Computed values

Crystal & Space group & System & Method & Result \\
\hline
Ti$_{6}$Si$_{2}$As & P-62m, #189 & - & rSCAN & calculated band-gap energy 0.00 eV \\
HfNbV$_{2}$C$_{4}$ & P2/m, #10 & - & HSEsol+SOC & DOS within ~0.2 eV of E$_{F}$ 0.352 states/eV per atom \\
MnTa2O6 & C2/m & - & r2SCAN & wavenumber of the lowest-lying optical phonon at the Brillouin zone centre (negative if imaginary) -34.97 cm^-1 \\
TaNbCu3Al3 & P4mm & +3% biaxial strain in the (001) plane, other dimensions held & HSEsol & DOS within ~0.2 eV of E$_{F}$ 0.360 states/eV per atom; E(ε) − E(0) 25.86 meV per atom; mean in-plane stress σ$_{∥}$ (positive = tensile) 8.870 GPa \\